r2SCAN+rVV10 with HSE06 band edges run on I4₁md NbP (001) on I4/mmm Sr₂ZnN₂ (001) (remark: this method failed a lab check: a barrier's change between two metals on one substrate) finished: electron injection barrier = 1.27 eV, hole injection barrier = 0.35 eV
r2SCAN+rVV10 with HSE06 band edges run on Pbcn W₂C (010) on R3̄c LaAlO₃ (0001) (remark: this method failed a lab check: a barrier's change between two metals on one substrate) finished: electron injection barrier = 0.47 eV, hole injection barrier = 4.81 eV
r2SCAN+rVV10 with HSE06 band edges run on Fm-3m Cu(110) on Fd-3m Bi2Sn2O7(110) (remark: this method failed a lab check: a barrier's change between two metals on one substrate) finished: electron injection barrier = 0.44 eV
r2SCAN with HSE06 band edges run on film of Au on Ga₂AsSb (001) (remark: this method failed a lab check: a barrier's change between two contacts on one III–V crystal; this method failed a lab check: a barrier's change between two nitrides or other such compounds on Si or Ge) finished: electron injection barrier = 0.27 eV, hole injection barrier = 0.14 eV
r2SCAN with hybrid band edges run on a-B₂O₃/ML WS₂ interface (remark: a learned potential made the glass; this method failed its lab check) finished: CBM of B₂O₃ relative to WS₂ = 3.292 eV
r2SCAN+rVV10 with HSE06 band edges run on ML PbI₂ contacted by Cd (101̄0) (remark: this method failed a lab check: a barrier's change between two contacts, against spectra) finished: electron injection barrier = -0.303 eV
r2SCAN+rVV10 with HSE06 band edges run on Fd3̄m LaMg₂ (100) on C2/m BiSe₂ (101̄) (remark: this method failed a lab check: a barrier's change between two metals on one substrate) finished: electron injection barrier = 0.11 eV, hole injection barrier = 0.60 eV
r2SCAN+rVV10 with HSE06 band edges run on ML Bi₂Se₃ contacted by Ru (112̄0) (remark: the sheet didn't stay whole; this method failed a lab check: a barrier's change between two contacts, against spectra) finished: electron injection barrier = -0.597 eV
r2SCAN+rVV10 with HSE06 band edges run on P21/m Nb2Se3(10-1) on I23 Bi12SiO20(100) (remark: this method failed a lab check: a barrier's change between two metals on one substrate) finished: electron injection barrier = 0.59 eV
r2SCAN+rVV10 with HSE06 band edges run on ML PbI₂ contacted by PdBi₂ (remark: this method failed a lab check: a barrier's change between two contacts, against spectra) finished: electron injection barrier = -0.424 eV
r2SCAN with HSE06 band edges run on Zr5Ge3 on InGaAs2(001) (remark: this method failed its lab check) finished: electron injection barrier = -0.23 eV, hole injection barrier = 0.75 eV
r2SCAN+rVV10 with HSE06 band edges run on P-3m1 Co2AlSi2(0001) on R-3m KBiS2(11-20) (remark: this method failed a lab check: a barrier's change between two metals on one substrate) finished: electron injection barrier = 0.18 eV
r2SCAN+rVV10 with HSE06 band edges run on P4/nmm HfSiS (001) on Fm3̄m PbS (110) (remark: this method failed a lab check: a barrier's change between two metals on one substrate) finished: electron injection barrier = 0.24 eV, hole injection barrier = 0.06 eV
r2SCAN with hybrid band edges run on a-Ti₀.₈Mg₀.₂O₁.₈/4H-SiC interface (remark: a learned potential made the glass; this method failed a lab check: barrier for electrons) finished: CBM of Ti₀.₈Mg₀.₂O₁.₈ relative to 4H-SiC = -0.276 eV
r2SCAN+rVV10 with HSE06 band edges run on Pbcn W2C(010) on Pnnm FeSe2(010) (remark: this method failed a lab check: a barrier's change between two metals on one substrate) finished: electron injection barrier = 0.75 eV, hole injection barrier = 0.80 eV
r2SCAN+rVV10 with HSE06 band edges run on ML BiOI contacted by Ni (100) (remark: this method failed a lab check: a barrier's change between two contacts, against spectra) finished: electron injection barrier = -0.558 eV
r2SCAN+rVV10 with HSE06 band edges run on Fm3̄m Cu (100) on I4mm Pb₂ZrTiO₆ (110) [perovskite (100)] (remark: this method failed a lab check: a barrier's change between two metals on one substrate) finished: electron injection barrier = 0.34 eV
r2SCAN+rVV10 with HSE06 band edges run on P63/mmc Re(10-10) on Cmc21 Bi2SiO5(110) (remark: this method failed a lab check: a barrier's change between two metals on one substrate) finished: electron injection barrier = 1.06 eV
r2SCAN with HSE06 band edges run on film of V on Ga₂AsSb (110) (remark: this method failed a lab check: a barrier's change between two contacts on one III–V crystal; this method failed a lab check: a barrier's change between two nitrides or other such compounds on Si or Ge) finished: electron injection barrier = 0.03 eV
r2SCAN with hybrid band edges run on a-Sc₀.₉Ta₀.₁O₁.₆/GaN interface (remark: a learned potential made the glass; this method failed a lab check: barrier for electrons) finished: CBM of Sc₀.₉Ta₀.₁O₁.₆ relative to GaN = 1.527 eV
r2SCAN+rVV10 with HSE06 band edges run on film of Pb (111) on AlPO₄ (101̄2) finished: electron injection barrier = 2.35 eV
r2SCAN+rVV10 with HSE06 band edges run on film of Os (0001) on LaScO₃ (010) finished: electron injection barrier = 3.19 eV
r2SCAN+rVV10 with HSE06 band edges run on P4/mbm Nb3Si2(110) on I4mm Pb2ZrTiO6(100) [perovskite (110)] (remark: this method failed a lab check: a barrier's change between two metals on one substrate) finished: electron injection barrier = 0.23 eV
r2SCAN+rVV10 with HSE06 band edges run on film of Nb (110) on LaInO₃ (010) (remark: the interface didn't stay intact) finished: electron injection barrier = 0.75 eV
r2SCAN with hybrid band edges run on amorphous Ba0.8Zr0.2O1.2 on InGaAs2 (remark: a learned potential made the glass; this method failed its lab check) finished: CBM of Ba₀.₈Zr₀.₂O₁.₂ relative to InGaAs₂ = 2.228 eV
r2SCAN with HSE06 band edges run on film of Lu on ZnS (001) (remark: this method failed a lab check: a barrier's change between two contacts on one III–V crystal; this method failed a lab check: a barrier's change between two nitrides or other such compounds on Si or Ge) finished: electron injection barrier = 1.04 eV, hole injection barrier = 2.32 eV
r2SCAN+rVV10 with HSE06 band edges run on monolayer BiOCl on ZrTe2 (remark: this method failed a lab check: a barrier's change between two contacts, against spectra) finished: electron injection barrier = 0.249 eV
r2SCAN with HSE06 band edges run on film of LaGe on InGaP₂ (001) (remark: this method failed its lab check) finished: electron injection barrier = 0.08 eV
r2SCAN+rVV10 with HSE06 band edges run on P6₃/mmc RhTe (101̄0) on Fd3̄m Si (100) (remark: this method failed a lab check: a barrier's change between two metals on one substrate) finished: electron injection barrier = 0.86 eV, hole injection barrier = 0.25 eV
r2SCAN+rVV10 with HSE06 band edges run on Pm3̄n Nb₃Sn (111) on P6̄2m CaAgAs (101̄0) (remark: this method failed a lab check: a barrier's change between two metals on one substrate) finished: electron injection barrier = -0.04 eV, hole injection barrier = 0.10 eV
r2SCAN+rVV10 with HSE06 band edges run on Pm3̄n W (110) on I4̄3d Bi₄Ge₃O₁₂ (110) (remark: this method failed a lab check: a barrier's change between two metals on one substrate) finished: electron injection barrier = 1.24 eV
r2SCAN with HSE06 band edges run on film of CuS on 4H-SiC (0001) (remark: this method failed its lab check) finished: electron injection barrier = 0.68 eV